First-principles data

HSE06 gives Cu2ScO4 (space group C2/c) a magnitude of the largest Cu magnetic moment within atomic spheres of 0.70 μ_B.

HSE06 gives CsBaCoF6 (space group Imma) a magnitude of the largest Co magnetic moment within atomic spheres of 3.19 μ_B and a magnitude of the largest F magnetic moment within atomic spheres of 0.12 μ_B.

HSE06 gives CoTaNbO6 (space group P42nm) a magnitude of the largest Co magnetic moment within atomic spheres of 2.64 μ_B.

HSE06 predicts that Ba3MnTa4O15 (space group P4/mbm) has a magnitude of the largest Mn magnetic moment within atomic spheres of 2.58 μ_B.